DFT results

Within HSE06+D3(BJ), C3Br3N3 in C2/c is found to have a formation energy from the elements of 0.09 eV per atom. Experiment gives CNBr (Pmmn) a formation enthalpy of 33.58 kcal/mol, or 0.4854 eV/atom (298 K).
Within DFT (PBEsol), CsMnOsO6 in P-31m, trigonal is found to have a calculated energy gap of 0.00 eV.
Mg2CuScS4 in Fmm2, orthorhombic was studied in HSE06 hybrid DFT, where its calculated energy gap equals 3.24 eV.
MnCo3 in P6_3/mmc, hexagonal ((0001) plane strained biaxially by -2%) was studied in r2SCAN meta-GGA (remark: doubtful), where its total energy per atom referenced to zero strain equals 12.53 meV atom⁻¹ and its average of the two in-plane principal stresses (tension taken as positive) equals -8.774 GPa.